{"formula": "WRu4Al3", "sg": "I4/mmm", "xc": "MACE-MPA-0 (machine-learned potential)", "single-crystal elastic constant C44 [GPa]": 125.9, "Poisson's ratio (Hill)": 0.282, "polycrystalline longitudinal sound velocity [km s⁻¹]": 6.713, "isotropic aggregate VS [km s⁻¹]": 3.700, "Debye temperature from elastic constants [K]": 509.4}
{"formula": "PbRb₂Cl₆", "sg": "P-3m1", "xc": "r2SCAN", "formation enthalpy [eV/atom]": -1.55, "measured": "PbRb2Cl6 (Fm-3m): formation enthalpy -1293 kJ/mol (single crystal, 298 K)"}
{"formula": "ZnIn2S2Se2", "sg": "C2", "xc": "B1WC", "theoretical lowest direct bandgap [eV]": 2.076}
{"formula": "SiGe₇", "sg": "P-4m2", "xc": "PBEsol", "theoretical lowest direct bandgap [eV]": 0.318}
{"formula": "InPdZrLi", "sg": "F-43m", "xc": "PBEsol", "single-crystal elastic constant C44 [GPa]": 91.20, "Poisson's ratio (Hill)": 0.268, "polycrystalline longitudinal sound velocity [km s⁻¹]": 5.072, "isotropic aggregate VS [km s⁻¹]": 2.857, "Debye temperature from elastic constants [K]": 369.1}
{"formula": "Sn₄PdPt", "sg": "P4/mmm", "xc": "PBEsol+DMFT", "theoretical VBM–CBM gap [eV]": 0.00}
{"formula": "GeSi11", "sg": "Pmm2", "xc": "r2SCAN", "theoretical lowest direct bandgap [eV]": 0.878}
{"formula": "PbCu₂GeCl₆", "sg": "R-3", "xc": "MACE-MPA-0 (machine-learned potential)", "polycrystalline shear modulus in the Voigt-Reuss-Hill approximation [GPa]": 7.73, "VRH Young's modulus [GPa]": 21.41, "Poisson's ratio (Hill)": 0.385, "polycrystalline longitudinal sound velocity [km s⁻¹]": 3.311, "isotropic aggregate VS [km s⁻¹]": 1.431, "Debye temperature from elastic constants [K]": 159.9}